DFT results

* rhombohedral Ba$_2$BiTaO$_6$, valence-band holes: HSE06 + SOC S (300 K, doping 1e+18 cm⁻³) 484 μV K⁻¹, S (300 K, doping 1e+19 cm⁻³) 292 μV K⁻¹, S (300 K, doping 1e+20 cm⁻³) 127 μV K⁻¹, S (300 K, doping 1e+21 cm⁻³) 39 μV K⁻¹
* Rb3TlO3 (P21/c), holes: HSE06 + SOC (remark: The holes are so heavy that they may hop rather than move in bands, which the calculation assumes) S (300 K, doping 1e+18 cm⁻³) 751 μV K⁻¹, S (300 K, doping 1e+19 cm⁻³) 552 μV K⁻¹, S (300 K, doping 1e+20 cm⁻³) 353 μV K⁻¹, S (300 K, doping 1e+21 cm⁻³) 148 μV K⁻¹
* Ga(NH$_3$)F$_3$ (Aem2), mobile electrons: HSE06 + SOC S (300 K, doping 1e+18 cm⁻³) -412 μV K⁻¹, S (300 K, doping 1e+19 cm⁻³) -220 μV K⁻¹, S (300 K, doping 1e+20 cm⁻³) -72 μV K⁻¹
* Ba$_4$Zr$_3$TiO$_{12}$ (I4mm), valence-band holes: HSE06 + SOC S (300 K, doping 1e+18 cm⁻³) 717 μV K⁻¹, S (300 K, doping 1e+19 cm⁻³) 519 μV K⁻¹, S (300 K, doping 1e+20 cm⁻³) 326 μV K⁻¹, S (300 K, doping 1e+21 cm⁻³) 152 μV K⁻¹
* InS (Pnnm), holes: r²SCAN + SOC S (300 K, doping 1e+18 cm⁻³) 498 μV K⁻¹, S (300 K, doping 1e+19 cm⁻³) 302 μV K⁻¹, S (300 K, doping 1e+20 cm⁻³) 128 μV K⁻¹, S (300 K, doping 1e+21 cm⁻³) 35 μV K⁻¹
* erbium trihydride (P-3c1), p-type carriers: r²SCAN + SOC (remark: The undoped crystal's own electrons and holes change the coefficient by 10 μV/K or more up to 10¹⁹ per cm³ at 300 K, up to 10²⁰ at 600 K and up to 10²⁰ at 900 K, and the second set's often at heavier doping and lower temperature too. Those values hang on the gap, and on giving electrons and holes the same relaxation time. r2SCAN can close a real gap. In the DFT code and without spin-orbit coupling, HSE06 gives these bands a gap of 0.15 eV) S (300 K, doping 1e+18 cm⁻³) 9 μV K⁻¹, S (300 K, doping 1e+19 cm⁻³) 29 μV K⁻¹, S (300 K, doping 1e+20 cm⁻³) 48 μV K⁻¹
* normal spinel magnesium indium sulfide, valence-band holes: r²SCAN + SOC S (300 K, doping 1e+18 cm⁻³) 760 μV K⁻¹, S (300 K, doping 1e+19 cm⁻³) 563 μV K⁻¹, S (300 K, doping 1e+20 cm⁻³) 369 μV K⁻¹, S (300 K, doping 1e+21 cm⁻³) 189 μV K⁻¹
* Zn$_3$Ti$_2$O$_7$ (Cmc2$_1$), valence-band holes: HSE06 + SOC S (300 K, doping 1e+18 cm⁻³) 707 μV K⁻¹, S (300 K, doping 1e+19 cm⁻³) 509 μV K⁻¹, S (300 K, doping 1e+20 cm⁻³) 318 μV K⁻¹, S (300 K, doping 1e+21 cm⁻³) 160 μV K⁻¹
* La$_2$Sn$_2$O$_7$ (lanthanum stannate) (Fd$\bar{3}$m), mobile electrons: HSE06 + SOC S (300 K, doping 1e+18 cm⁻³) -357 μV K⁻¹, S (300 K, doping 1e+19 cm⁻³) -172 μV K⁻¹, S (300 K, doping 1e+20 cm⁻³) -49 μV K⁻¹
* Mg$_2$TaN$_3$ (C2/m), valence-band holes: HSE06 + SOC S (300 K, doping 1e+18 cm⁻³) 468 μV K⁻¹, S (300 K, doping 1e+19 cm⁻³) 277 μV K⁻¹, S (300 K, doping 1e+20 cm⁻³) 138 μV K⁻¹, S (300 K, doping 1e+21 cm⁻³) 72 μV K⁻¹
* TiSn$_3$O$_8$ (Immm), mobile electrons: r²SCAN + SOC S (300 K, doping 1e+18 cm⁻³) -552 μV K⁻¹, S (300 K, doping 1e+19 cm⁻³) -356 μV K⁻¹, S (300 K, doping 1e+20 cm⁻³) -180 μV K⁻¹, S (300 K, doping 1e+21 cm⁻³) -72 μV K⁻¹
* (H$_3$O)LiSO$_4$ (Pna2$_1$), valence-band holes: HSE06 + SOC (remark: The holes are so heavy that they may hop rather than move in bands, which the calculation assumes) S (300 K, doping 1e+18 cm⁻³) 766 μV K⁻¹, S (300 K, doping 1e+19 cm⁻³) 568 μV K⁻¹, S (300 K, doping 1e+20 cm⁻³) 370 μV K⁻¹, S (300 K, doping 1e+21 cm⁻³) 178 μV K⁻¹
* InAl$_2$As$_3$ (Cc), mobile electrons: r²SCAN + SOC S (300 K, doping 1e+18 cm⁻³) -378 μV K⁻¹, S (300 K, doping 1e+19 cm⁻³) -220 μV K⁻¹, S (300 K, doping 1e+20 cm⁻³) -105 μV K⁻¹, S (300 K, doping 1e+21 cm⁻³) -45 μV K⁻¹
* Ba$_3$LaScS$_6$ (R$\bar{3}$c), valence-band holes: HSE06 + SOC S (300 K, doping 1e+18 cm⁻³) 634 μV K⁻¹, S (300 K, doping 1e+19 cm⁻³) 438 μV K⁻¹, S (300 K, doping 1e+20 cm⁻³) 251 μV K⁻¹, S (300 K, doping 1e+21 cm⁻³) 110 μV K⁻¹
* Sc$_6$TeO$_{12}$ (R$\bar{3}$), valence-band holes: HSE06 + SOC S (300 K, doping 1e+18 cm⁻³) 732 μV K⁻¹, S (300 K, doping 1e+19 cm⁻³) 534 μV K⁻¹, S (300 K, doping 1e+20 cm⁻³) 342 μV K⁻¹, S (300 K, doping 1e+21 cm⁻³) 178 μV K⁻¹
* LuPdAs (P$\bar{6}$2m), mobile electrons: HSE06 + SOC S (300 K, doping 1e+18 cm⁻³) -6 μV K⁻¹, S (300 K, doping 1e+19 cm⁻³) -6 μV K⁻¹, S (300 K, doping 1e+20 cm⁻³) -9 μV K⁻¹, S (300 K, doping 1e+21 cm⁻³) -25 μV K⁻¹